Computed values

At the hybrid DFT (HSE06) level, ordered Sn0.25Si0.75 (space group No. 42) (remark: doubtful: it includes the strain energy of another functional's geometry) shows an alloy formation energy referenced to the I4/mmm phases of silicon and tin of 99.79 meV per atom.
At the DFT-PBEsol level, the (101) surface of anti-ThCr2Si2-type BiLa2O2 (3.9 Å film) shows a N(E) within ~0.2 eV of E_F of 0.427 states/eV per atom.
At the r2SCAN+D3(BJ) level, the neutral point defect Vac_Mo (site 1 of 4) in ordered MoS1.25Te0.75 (space group No. 156) (36-atom cell) shows an average outward relaxation of the first-neighbor shell around the defect of -0.016 angstrom and a maximum change in position of a host atom of 0.215 angstrom.
At the DFT-PBEsol level, the point defect Mn_Ti in Al9NbTi2 (space group No. 12) (1 in 6) shows an a-axis lattice constant of 9.319 angstrom, a unit cell dimension b of 3.808 angstrom, a c lattice constant of 11.43 angstrom, a mean dopant–neighbour distance over the 12 closest atoms of 2.774 angstrom and a change in average atomic volume of -1.111 %.